{"formula": "GaB3As3Sb", "sg": "P3m1", "xc": "PBEsol", "lowest optical phonon at the zone centre (negative if imaginary) [cm⁻¹]": 60.29}
{"formula": "isokite (CaMgPO4F)", "xc": "SevenNet-0+D3(BJ) (machine-learned potential)", "energy of formation [eV/atom]": -3.08}
{"formula": "KCuS", "sg": "P-6m2, No. 187", "xc": "revTPSS", "hole mass (harmonic mean over directions) [m_e]": 0.421}
{"formula": "CdAl4P4Se", "sg": "R3m, No. 160", "xc": "LDA", "mean electron mass [m_e]": 0.34}
{"formula": "As5P3", "sg": "P3m1, No. 156", "case": "+3% uniaxial strain along [11-20]", "xc": "rVV10", "volume [Å³/atom]": 24.5}
{"formula": "Sc2MoZn5", "sg": "I4mm, No. 107", "xc": "PBEsol", "bulk modulus [GPa]": 106}
{"formula": "KNaMgSiS4", "sg": "I222, No. 23", "xc": "AM05", "mean electron mass [m_e]": 0.30}
{"formula": "NiCuTe", "sg": "F-43m, No. 216", "xc": "WC", "density of states within about 0.2 eV of the Fermi level [states/eV per atom]": 0.519, "mean Fermi velocity [10⁵ m/s]": 5.921}
{"formula": "Sc3Pt2Al", "sg": "Immm", "case": "-1% biaxial strain in the (001) plane", "xc": "PBEsol", "remark": "without LO-TO splitting", "top optical phonon [cm-1]": 377}
{"formula": "GaN", "case": "+2.25% shear strain between [1-100] and [11-20]", "xc": "PBEsol", "theoretical band gap [eV]": 1.83, "lab value": "unstrained GaN (2H, P63mc): band gap = 3.39 eV (direct)"}
{"formula": "WRu3AlGa", "sg": "I4/mmm, No. 139", "xc": "PBEsol", "volume [Å³/atom]": 13.7}
{"formula": "Pd3LiAg2O6", "sg": "P2/m, No. 10", "xc": "r²SCAN", "energy of formation [eV/atom]": -0.64}